DFT results

Crystal, Case, Method, Remark, log10 of the ratio of the uptake rate on Mo(110) to that on SiOCH at 150 °C, log10 of the ratio of the uptake rate on Mo(110) to that on SiOCH at 250 °C, log10 of the ratio of the uptake rate on Mo(110) to that on SiOCH at 350 °C
clean Mo(110) vs. SiOCH modelled as methylated a-SiO2 with 2.8 Si-CH3/nm² and 1.4 OH/nm², "initial uptake of bis(ethylcyclopentadienyl)ruthenium after the inhibitor (dimethylamino)trimethylsilane (100 Pa; a full layer wherever it stays), precursor pressure of 10 Pa", transition-state theory on optB88-vdW//r2SCAN+rVV10 (no better than guessing on published processes), "r2SCAN+rVV10 missed its lab check on sticking probabilities; first steps on ideal surfaces, not a film's selectivity; one patch of a glass that a learned potential made; the slab may have a lower form; this approach missed its lab check on selectivity; uptake on Mo(110) may be too high", 14.5, 10.6, 8.1